formula & system & functional & remark & migration barrier (along [001]) [eV] & activation energy of diffusion, formation plus migration (along [001], stoichiometric crystal at 300 °C) [eV] & migration barrier counted from the lowest metastable state on its path (along [001]) [eV] & migration barrier (across [001]) [eV] & activation energy of diffusion, formation plus migration (across [001], stoichiometric crystal at 300 °C) [eV] & saddle-point energy relative to the unreconstructed defect (across [001]) [eV] \\
\hline
V_Lu at the Si-terminated (110) surface of CrB-type LuSi & unreconstructed surface, lowest-energy termination & RPBE & the same calculation in r2SCAN missed its lab check on pure metals' adatoms; its lowest form is 2 × Si vacancy plus Lu vacancy plus 2 × Si adatom; a lower path may exist; a lower form of the defect may exist; uses lower magnetic states in which it wasn't relaxed & 1.91 & 3.19 & 1.20 & 3.81 & 5.10 & 3.11 \\